r2SCAN+rVV10 gives an Ag<sub>2</sub>Bi<sub>2</sub>WO<sub>7</sub>(11-1) slab (space group Cc) a surface energy of 0.8 J m-2. r2SCAN meta-GGA predicts that a Mg<sub>2</sub>HfZr<sub>3</sub>N<sub>6</sub>(01-12) slab (space group P3m1) has a surface energy of 1.9 J m-2. r2SCAN meta-GGA predicts that the (001) surface of Pd5Cu2In2 (space group Cmmm) has a surface energy of 1.5 J m-2. r2SCAN meta-GGA predicts that a Sc<sub>4</sub>As<sub>3</sub>Te(201) slab (space group Cmmm) has a surface energy of 0.6 J m-2. r2SCAN+rVV10 gives a Sn<sub>3</sub>SbAs<sub>2</sub>(01-12) slab (space group P-3m1) a surface energy of 0.5 J m-2. DFT-LDA predicts that the (11-20) surface of ThIrSn (space group P-62m) has a surface energy of 1.6 J m-2. r2SCAN meta-GGA gives a BaPd<sub>4</sub>Sb<sub>4</sub>(110) slab (space group I4/m) (remark: perhaps lowered by a distortion) a surface energy of 0.5 J m-2. r2SCAN meta-GGA gives a Cr<sub>3</sub>Tc<sub>2</sub>C<sub>4</sub>(10-11) slab (space group R3m) (spin polarisation off) a surface energy of 3.0 J m-2. r2SCAN meta-GGA predicts that a Co<sub>3</sub>Ga<sub>3</sub>O<sub>8</sub>(0001) slab (space group R-3m) has a surface energy of 1.7 J m-2. r2SCAN meta-GGA gives the (02-21) surface of BaLaNb2O3N3 (space group R3) (remark: perhaps lowered by a distortion) a surface energy of 1.2 J m-2. r2SCAN meta-GGA gives the (301) surface of NaCu3Co4O12 (space group Im-3) a surface energy of 1.2 J m-2. r2SCAN meta-GGA predicts that a TlAgZn<sub>2</sub>As<sub>2</sub>S<sub>6</sub>(110) slab (space group I222) (remark: may be polar) has a surface energy of 0.5 J m-2. r2SCAN meta-GGA gives the (210) surface of HgZn3O4 (space group Pmn21) a surface energy of 0.9 J m-2. r2SCAN meta-GGA gives the (02-1) surface of Fe4Ni3 (space group P-1) a surface energy of 2.3 J m-2. r2SCAN+rVV10 predicts that a Na<sub>2</sub>Sr<sub>2</sub>N(0001) slab (space group P-3m1) has a surface energy of 0.3 J m-2. r2SCAN meta-GGA gives the (10-11) surface plane of potassium fluoride (KF) (space group P6<sub>3</sub>/mmc) a surface energy of 0.4 J m-2. r2SCAN+rVV10 gives a MgCdSb<sub>4</sub>(010) slab (space group F222) a surface energy of 0.6 J m-2. r2SCAN meta-GGA predicts that a BaPbS<sub>3</sub>(001) slab (space group Pnma) (remark: perhaps lowered by a distortion) has a surface energy of 0.2 J m-2. r2SCAN meta-GGA gives a Cr<sub>2</sub>SiO<sub>5</sub>(1-10) slab (space group P-1) a surface energy of 1.6 J m-2. r2SCAN meta-GGA predicts that the (110) surface of K2HgGeTe4 (space group I-42m) has a surface energy of 0.2 J m-2. r2SCAN meta-GGA predicts that a PrCr<sub>2</sub>Si<sub>2</sub>C(113) slab (space group P4/mmm) has a surface energy of 1.6 J m-2. r2SCAN meta-GGA predicts that a Ti<sub>5</sub>MoGa<sub>2</sub>H<sub>2</sub>(201) slab (space group P4/mmm) has a surface energy of 1.9 J m-2. r2SCAN meta-GGA predicts that a Hf<sub>2</sub>Zr<sub>2</sub>Os<sub>2</sub>PdPtSb<sub>4</sub>(010) slab (space group Pmm2) (remark: may be polar) has a surface energy of 1.7 J m-2. r2SCAN meta-GGA predicts that a Ca<sub>5</sub>YPbCBiO(010) slab (space group Pmmm) has a surface energy of 1.1 J m-2. r2SCAN meta-GGA predicts that a LiIn<sub>2</sub>Ga<sub>4</sub>(110) slab (space group Fmmm) has a surface energy of 0.6 J m-2. r2SCAN+rVV10 predicts that a ClO<sub>3</sub>F(40-41) slab (space group R3m) has a surface energy of 0.1 J m-2. r2SCAN meta-GGA predicts that a Ni<sub>3</sub>Ge(213) slab (space group I4/mmm) (spin polarisation off) has a surface energy of 1.9 J m-2. r2SCAN meta-GGA predicts that a Ca<sub>6</sub>FeN<sub>5</sub>(101) slab (space group Pbcm) has a surface energy of 0.8 J m-2. r2SCAN meta-GGA predicts that an YMgB<sub>4</sub>(221) slab (space group Cmmm) has a surface energy of 1.8 J m-2. DFT (PBEsol) gives a Cu<sub>3</sub>Al(111) slab (space group I4/mmm) a surface energy of 1.8 J m-2. r2SCAN meta-GGA predicts that the (10-14) surface of YMgSi (space group P63/mmc) has a surface energy of 1.1 J m-2. r2SCAN meta-GGA gives a Cu<sub>2</sub>AuVSe<sub>4</sub>(112) slab (space group P-42m) (remark: may be polar) a surface energy of 0.5 J m-2.